formula, space group, system, method, remark, result
Cd1 S1 Se1 Zn1, R3m, "under biaxial strain of +1% in the (0001) plane, other dimensions fixed", Stillinger-Weber (force field), -, energy difference ΔE with respect to the unstrained lattice 2.443 meV per atom; mean in-plane normal stress in the tension-positive convention 1.631 GPa
Al2 Ga1 In2 N5, R3m, "under biaxial strain of +2.4% in the (0001) plane, other dimensions fixed", PET-OMAD-S+D3(BJ) (machine-learned potential), -, energy difference ΔE with respect to the unstrained lattice 16.62 meV per atom; mean in-plane normal stress in the tension-positive convention 8.509 GPa
Co1 La2 O4, I4/mmm, -1.2% (001) biaxial strain, SevenNet-l3i5 (machine-learned potential), -, energy difference ΔE with respect to the unstrained lattice 2.056 meV per atom; mean in-plane normal stress in the tension-positive convention -1.970 GPa
Cu2 O1, Pn3̄m, uniaxially strained by +1.5% along [111], rigid-ion Morse (force field), -, energy difference ΔE with respect to the unstrained lattice 0.487 meV per atom; σ_uniaxial (tensile > 0) 0.789 GPa
SnGeSi6, Cm, +0.8% biaxial strain in the (010) plane, PET-MAD-S 1.6 (machine-learned potential), -, energy difference ΔE with respect to the unstrained lattice 1.348 meV per atom; mean in-plane normal stress in the tension-positive convention 1.250 GPa
Al4 Co3 Rh1, Im3̄m, "under biaxial strain of -2.25% in the (110) plane, other dimensions fixed", DFT-PBE, doubtful, energy difference ΔE with respect to the unstrained lattice 18.65 meV per atom
C1 N1 Nb1 Ta1, Cm, uniaxially strained by +1.2% along [100], PET-MAD-S 1.6 (machine-learned potential), -, energy difference ΔE with respect to the unstrained lattice 1.801 meV per atom; σ_uniaxial (tensile > 0) 4.323 GPa
Be2 S4 Se1 Zn3, R3m, "under uniaxial strain of +2.4% in the [112̄0] direction, other dimensions fixed", PET-MAD-S 1.6 (machine-learned potential), -, energy difference ΔE with respect to the unstrained lattice 4.168 meV per atom; σ_uniaxial (tensile > 0) 3.022 GPa